perovskite KTaO3 (initial space group: Pm-3m) was studied in DSH, where its theoretical band gap equals 4.22 eV. Measurements on KTaO3 (Pm-3m) find a band gap of 3.62 eV (perovskite, cubic, 286 K, second of two analyses, Faraday effect).
Within BEEF-vdW, K2NiF4-type Ca2SiO4 (I4/mmm) ((100)-plane biaxial strain: -1%) is found to have a theoretical band gap of 4.52 eV.
Within HSE06, zinc-blende AlP is found to have a theoretical band gap of 2.31 eV. When it is measured, the band gap is 2.45 eV (300 K).
Within DSH+SOC, AcLuS3 (Cmcm) is found to have a theoretical band gap of 2.16 eV.